First-principles data

Crystal & Space group & Case & Method & Remark & Result \\
\hline
antimony-doped Si3Ge (P-4m2) containing 1.9×10²⁰ cm⁻³ of substitutional Sb_Ge (1.56% of that sublattice) & - & ordered alloy, neutral dopants in a periodic supercell, undoped r2SCAN lattice parameters, without SOC & TASK on r2SCAN geometries & not checked against measurements; the sampled k-points may miss some valleys & Fermi level above the conduction band edge (undoped host with as many electrons in jellium) 0.269 eV \\
intermediate of the gas-phase ligand exchange Sc(Me-amd)Cp2 + SiH2Cl2 → ScCp2Cl + SiH2ClN(C(CH3)(NCH3))(CH3) & - & singlet, with both the old and the new bonds; Me-amd: N,N'-dimethylacetamidinate & ωB97X-D3(BJ) & - & entropy at 298 K and 1 bar relative to the separated reactants -221.0 J/(mol K); total Hirshfeld charge on the first reactant's atoms 0.19 e \\
SiH3SiH2 on Si-terminated tetragonal WSi2(112) with 4.8 CH3 nm⁻² preadsorbed & - & surface cell area 1.24 nm² & rev-vdW-DF2 & this method missed its lab check on clean surfaces; the layer rearranges into a higher form than its reference, and a lower one may exist & formation energy (against SiH4(g) and H2(g)) 0.35 eV; change in adsorption energy from the clean surface (positive if weaker) 1.31 eV \\
lutetium-doped ZrO2, antipolar orthorhombic phase (Pbca), 6.25% of cation sites doped, 1.56% of oxygen sites vacant as compensation & - & lattice-matched to the polar phase's (111) plane under +2% biaxial strain, own minimum-energy orientation, cation disorder from a single Zr30Lu2O63 SQS & r2SCAN+rVV10 & - & effective coordination number of Lu 6.4; mean bond length of Lu 2.238 Å; effective coordination number of Zr 6.7; mean bond length of Zr 2.159 Å; effective coordination number of O 3.4; mean bond length of O 2.162 Å \\
the reaction SiFI* → SiI* + F* on Si-terminated HfSi(210) (axes b < c < a) & - & - & optB88-vdW//rev-vdW-DF2 & the same calculation in rev-vdW-DF2 missed its lab check & activation barrier from the adsorbed reactant 0.25 eV \\
ordered Ga0.75Al0.25P & P-43m & gallium-site rhodium, ordered phase of the alloy & DD-RSH-CAM & - & distance from the Rh atom to its nearest neighbour, P (charge +2) 2.25 Å; displacement of the Rh atom from the lattice site (charge +2) 0.02 Å; distance from the Rh atom to its nearest neighbour, P (charge +1) 2.27 Å; displacement of the Rh atom from the lattice site (charge +1) 0.10 Å; distance from the Rh atom to its nearest neighbour, P (charge 0) 2.28 Å; displacement of the Rh atom from the lattice site (charge 0) 0.29 Å \\
reactant adduct in the vapor-phase protolysis step AlH(CH3)2 + CH3CH2OH → Al(CH3CH2O)(CH3)2 + H2 & - & calculated as a singlet & PBE0-D3(BJ)//ωB97X-D3(BJ) & not checked against measurements & enthalpy at 298 K relative to the separated reactants -84.5 kJ/mol \\
reaction Cu(dmap)2* + H* → Cu(dmap)* + Hdmap* on Al/Cu-terminated θ-CuAl2(101) & - & Hdmap: 1-dimethylamino-2-propanol, dmap: 1-dimethylamino-2-propoxide & harmonic transition-state theory on optB88-vdW//rev-vdW-DF2 & the same calculation in rev-vdW-DF2 missed its lab check on barriers; the barrier may be far too high, as the path may not begin at the reactant's lowest pose; only an estimate, as no saddle converged & log10 of the backward rate constant in s⁻¹ (300 °C, per site at unit coverages) 5.1 \\
non-crystalline Ga-Zn oxide of metal composition Ga:Zn = 5:1 & - & Ga atom (bonded to 5 O; 3.16 Å from the defect) at an O vacancy holding one H (charge -1; as H on metal; the missing O was bonded to 3 Ga; nearest metals Ga at 1.6 Å, Ga at 1.7 Å, Ga at 2.1 Å, Ga at 3.2 Å and Ga at 3.6 Å) & r2SCAN & such values missed their lab check; a learned potential made the glass; metals trap two of the electrons & quadrupole coupling C_Q of ⁷¹Ga 15.7 MHz; field-gradient asymmetry η 0.86 \\
bare, unpassivated (001) surface of the monoclinic polymorph of HfO2 & - & O atom (bonded to C, and to 2 Hf of the surface) of intact adsorbed CO2, θ = 0.95 nm⁻² & r2SCAN+rVV10 & the surface is metastable, as it has a lower form & bond length O-C 1.31 Å; shortest bond length O-Hf (to the surface) 2.28 Å; longest bond length O-Hf (to the surface) 2.30 Å; height above the adsorbate-free surface's top heavy atom 0.3 Å \\
Ru(0001) surface with a monolayer of hydrogen adsorbed at fcc hollow sites & - & C atom (in a molecule with no bond to the surface; bonded to 3 H and Si; one of 3 alike) of intact adsorbed trimethyl(pyrrolidino)silane, θ = 0.99 nm⁻² & r2SCAN ΔSCF on r2SCAN+rVV10 geometries & not checked against measurements; the hole is probably overscreened in this small cell & core-level C 1s binding-energy shift (relative to C bonded to 3 H and Si in gaseous SiMe3(NC4H8), after adding the adsorbate-free surface's work function) -0.82 eV; final-state (screening) part of the C 1s shift (relative to C bonded to 3 H and Si in gaseous SiMe3(NC4H8), after adding the adsorbate-free surface's work function) -1.37 eV \\
clean MgO(100) surface & - & N atom (bonded to 2 C and Zr, and to Mg of the surface; N-C 1.46 Å, N-Zr 2.17 Å, N-surface Mg 2.29 Å; one of 2 alike) of intact adsorbed Zr(NMe2)4, θ = 0.71 nm⁻² & r2SCAN+rVV10 & - & height above the adsorbate-free surface's top heavy atom 2.4 Å \\